DFT results

Crystal & Case & Theory & Remark & Result \\
\hline
amorphous SiO2 with 4.1 OH per nm² & reaction O-[C3H9Si]* + HfCl4 → O-HfCl3* + [C3H9Si]Cl at a full inhibitor layer of (dimethylamino)trimethylsilane (bound by SiMe3(NMe2) + H* → SiC3H9* + C2H7N; 2.8 per nm²), less one molecule per cell,, 1.45 nm² cell & r2SCAN+rVV10 & not checked against measurements; one patch of a glass that a learned potential made; the slab has a lower form & transition-state energy (relative to the separated reactants) 0.65 eV; activation barrier (from the adsorbed state) 1.55 eV; reaction energy (from the separated reactants to the adsorbed products) -0.78 eV; reaction energy (from the separated reactants to the separated products) -0.27 eV \\
Ru (0001), bare & reaction Ru(tmm)(CO)3 → Ru(tmm)(CO)2* + CO* (Ru(tmm)(CO)3 = tricarbonyl(trimethylenemethane)ruthenium) at a full inhibitor layer of C6H6 (bound by C6H6 → C6H6*; 2.5 per nm²), less one molecule per cell,, 1.57 nm² supercell & rev-vdW-DF2//r2SCAN+rVV10 & not checked against measurements & transition-state energy (relative to the separated reactants) -3.43 eV; activation barrier (from the adsorbed state) 0.07 eV; shift of the transition-state energy by the inhibitor (inhibited less uninhibited surface, each at its best site) -0.09 eV; reaction energy (from the separated reactants to the adsorbed products) -3.85 eV \\
W (110), bare & reaction [C2H3O2]* + Zr(NMe2)4 → NMe2* + [C2H3O2]Zr(NMe2)3* (Zr(NMe2)4 = tetrakis(dimethylamido)zirconium) at a full inhibitor layer of acetic acid (bound by AcOH → C2H3O2* + ½ H2; 7.4 per nm²), less one molecule per cell,, 1.48 nm² supercell & r2SCAN+rVV10 & not checked against measurements; from a constrained structure, not a true saddle & transition-state energy (relative to the separated reactants) 4.32 eV; activation barrier (from the adsorbed state) 4.88 eV \\
a-Si$_3$N$_4$ surface bearing 4.3 NH$_2$ groups and 4.3 NH groups per nm² & reaction Ru(tmm)(CO)3 → Ru(tmm)(CO)2* + CO (Ru(tmm)(CO)3 = tricarbonyl(trimethylenemethane)ruthenium) at a full inhibitor layer of hexafluoroacetylacetone (enol) (bound by Hhfac + NH2* → C5HO2F6* + NH3; 1.7 per nm²), 1.16 nm² supercell & HSE06-D3(BJ)//r2SCAN+rVV10 & not checked against measurements; an unconfirmed saddle; its edge-sharing tetrahedra may be unusually reactive; one patch of a glass that a learned potential made; the slab has a lower form & transition-state energy (relative to the separated reactants) 2.10 eV; activation barrier (from the adsorbed state) 2.55 eV; shift of the transition-state energy by the inhibitor (inhibited less uninhibited surface, each at its best site) 1.26 eV \\
a-HfO$_2$ (6.7 OH/nm²) & reaction O-H* + Hf(NMe2)4 → O-Hf(NMe2)3* + HNMe2 (Hf(NMe2)4 = tetrakis(dimethylamido)hafnium) at a full inhibitor layer of butylphosphonic acid (bound by BuPO3H2 + OH* → PC4H10O3* + H2O; 3.3 per nm²), 1.19 nm² supercell & HSE06-D3(BJ)//r2SCAN+rVV10 & not checked against measurements; from a constrained structure, not a true saddle; one patch of a glass that a learned potential made & transition-state energy (relative to the separated reactants) 1.62 eV; activation barrier (from the adsorbed state) 2.42 eV; shift of the transition-state energy by the inhibitor (inhibited less uninhibited surface, each at its best site) 3.67 eV \\
a-Al$_2$O$_3$ (7.2 OH/nm²) & reaction Mo(CO)6 → Mo(CO)5* + CO at a full inhibitor layer of butyl(dimethylamino)dimethylsilane (bound by SiMe2(nBu)(NMe2) + H* → SiC6H15* + C2H7N; 2.7 per nm²), less one molecule per cell,, 1.11 nm² supercell & optB88-vdW//r2SCAN+rVV10 & not checked against measurements; one patch of a glass that a learned potential made; the reference layer relaxed to a lower form; the slab has a lower form & transition-state energy (relative to the separated reactants) 1.00 eV; activation barrier (from the adsorbed state) 1.64 eV; reaction energy (from the separated reactants to the adsorbed products) 0.11 eV; reaction energy (from the separated reactants to the separated products) 0.33 eV \\